Calculated properties

We ran r2SCAN on the Cu_{Zr} defect in HfZrO₄ [P1̄, no. 2] (an ordered alloy) and found that its shortest Cu–O bond length, q = -3 is 1.93 Å and its off-center displacement of Cu (charge state -3) is 0.95 Å.